{"formula": "Pb2ZrTiO6 (PZT 50/50)", "sg": "R3m", "case": "substitutional zinc on the lead site, on the 3a site with 9 O neighbours at a mean 2.77 Å, in the growth that favours it most, with chemical potentials relative to the elements of -2.18 eV for Zn and -1.39 eV for Pb", "xc": "r2SCAN with HSE06 band edges", "remark": "not checked against measurements", "defect formation energy ΔHD,q (q = 0, EF = EV) [eV]": 1.49, "defect formation energy ΔHD,q (q = -1, EF = EV) [eV]": 4.85, "defect formation energy ΔHD,q (q = -2, EF = EV) [eV]": 7.85, "defect formation energy at mid-gap [eV]": 1.49}
{"formula": "wurtzite GaN", "sg": "P63mc", "case": "interstitial Ta, with the pure elements as reservoirs", "xc": "HSE06", "remark": "a lower state may be missing; an unsure finite-size correction; a hybrid suits this metal reservoir poorly; not checked against measurements", "defect formation energy ΔHD,q (q = +5, EF = EV) [eV]": -0.28}
{"formula": "A-lanthanum oxide", "case": "interstitial carbon, in the growth that favours it most, with chemical potentials relative to the elements of 0 eV for C", "xc": "r2SCAN with HSE06 band edges", "remark": "a lower state may be missing; not checked against measurements", "defect formation energy ΔHD,q (q = +4, EF = EV) [eV]": -7.00, "defect formation energy ΔHD,q (q = +3, EF = EV) [eV]": -3.67, "defect formation energy ΔHD,q (q = +2, EF = EV) [eV]": -1.31, "defect formation energy ΔHD,q (q = +1, EF = EV) [eV]": 1.85, "defect formation energy ΔHD,q (q = 0, EF = EV) [eV]": 4.31, "defect formation energy ΔHD,q (q = -1, EF = EV) [eV]": 7.90}
{"formula": "4H-silicon carbide", "case": "substitutional palladium on the carbon site, on the 2b site with 4 Si neighbours at a mean 1.88 Å, in the growth that favours it most, with chemical potentials relative to the elements of -1.02 eV for Pd and -0.59 eV for C", "xc": "r2SCAN with HSE06 band edges", "remark": "not converged with the cell's size; not checked against measurements", "defect formation energy ΔHD,q (q = +2, EF = EV) [eV]": 2.03, "defect formation energy ΔHD,q (q = +1, EF = EV) [eV]": 3.78, "defect formation energy ΔHD,q (q = 0, EF = EV) [eV]": 6.02, "defect formation energy ΔHD,q (q = -1, EF = EV) [eV]": 9.16, "defect formation energy ΔHD,q (q = -2, EF = EV) [eV]": 12.68, "defect formation energy at mid-gap [eV]": 5.17}